Crystal & Case & Theory & Remark & Result \\
\hline
α-cristobalite SiO$_2$(101) surface with 4.9 single silanol groups per nm² & adsorbed product of the step O-Sn(NMe2)3* + H2O → O-Sn(NMe2)2(OH)* + HNMe2 (earlier: Sn(NMe2)4 binds at O-H and loses NMe2 as HNMe2), θ = 0.61 nm⁻² & r2SCAN on r2SCAN+rVV10 geometries & the product may have lower forms & change in vacuum level on adsorption (after minus before) -0.60 eV \\
amorphous InGaZnO4 (cooled at 3 K/ps) & O atom (bonded to 2 In, 1 Ga and 1 Zn; 3.23 Å from the defect) at interstitial H (charge -1; as a hydroxyl; nearest metals Ga at 2.4 Å, Zn at 2.6 Å, Ga at 2.6 Å, In at 2.7 Å and In at 2.9 Å) & LAK on r2SCAN geometries & such values missed their lab check; a learned potential made the glass; metals trap two of the electrons, and in HSE06 such forms are almost never as stable as charge +1; includes a lasting rearrangement of the glass & nuclear quadrupole coupling constant C_Q of ¹⁷O 1.61 MHz \\